Calculated properties

SrPr₄Sn₁₅ in P4/mmm, interstitial Zn (Znᵢ) by DFT-r2SCAN (remark: 4f moments left out) => insertion voltage for a single Zn atom -0.10 V, ΔV_rel(Zn_i) 32.2 Å^3, difference in total cell magnetic moment (with minus without one interstitial Zn atom) 0.00 μB